Simulation summary

formula & system & method & remark & average length of the stretching bonds [Å] & longitudinal Cartesian force constant between the bonded atoms [eV/Å²] \\
\hline
OH-terminated amorphous SiO$_2$ (4.1 OH nm⁻²) & band of the symmetric C-H stretch of CH3 bonded to O (3 modes per cell) at the reacting site after the step O-H* + Si(nPr)(OMe)3 → O-Si(OMe)3* + C3H8, 1.5 nm² cell & r²SCAN+rVV10 & one small patch, and a learned potential made the glass; the product may have lower forms & 1.093 & 29.9 \\